Computed values

hybrid DFT (HSE06) predicts that Y_Hf in monoclinic hafnia (charge 0, spin 1/2, about C1 symmetry, nucleus: Hf with 7 O at 2.04 to 2.22 Å, 2.14 Å from the atom with the most spin, mean of 2 alike) (remark: a lower, rearranged state exists; the isotropic part lacks core polarization) has a ¹⁷⁷Hf isotropic hyperfine parameter a_iso of -17.6 MHz and a dipolar ¹⁷⁷Hf hyperfine coupling constant T (A∥ = a_iso + 2T) of -0.73 MHz.